Simulation summary

Crystal	Space group	System	Method	Result
ScInAl2O6	R3	-4.5% strain along [0001], no Poisson relaxation	WC	hole effective mass mh* harmonically averaged over directions 0.894 m_0
TaNbMoP3	Amm2	-2% uniaxial deformation along [100]	GGA-PBEsol	volume 15.0 Å^3/atom